## Ra2GeO4 (I4/mmm, no. 139)
DFT-PBEsol results
elastic Debye temperature: 288.6 K

## Sn6SiGe3 (Imm2)
DFT (r2SCAN) results
density: 5.400 g/cm³
mean distance to the nearest neighbour: 2.601 Å
lattice constant a: 4.364 Å
lattice constant b: 21.96 Å
lattice constant c: 6.150 Å
mean distance from Si to its 4 nearest neighbours: 2.479 Å

## AuYO2(10-10) (P63/mmc, no. 194), 6.1 Å thick
HSE06@PBE results
calculated band gap: 3.77 eV

## Al3Cu3Ni2(10-10) (P-62m, no. 189), 16.8 Å thick
MS-B86bl results
work function: 4.49 eV

## Ga3RhIr2Mg3(10-10) (P-62m, no. 189), 12.6 Å thick
DFT (LDA) results
calculated band gap: 0.00 eV

## ilmenite SnCdO3 (R-3, no. 148), Ru replacing Sn (Ru_{Sn}), on 1 of 8 sublattice sites
PBEsol+SOC results
net spin moment of the cell: 2.055 μB
largest spin moment on one atom: 1.451 μB
largest orbital moment on one atom, in size: 0.028 μB

## Ir3La8Te4Se (R-3m, no. 166), neutral Se on the Ir site (Se_{Ir}), 32-atom cell, μi = μi(pure element)
DFT (r2SCAN) results
formation energy: -3.16 eV

## AlInScY(110) (F-43m, no. 216), 12.5 Å thick
hybrid DFT (HSE06) results
remark: doubtful: it includes the strain energy of another functional's geometry
surface energy: 1.04 J/m²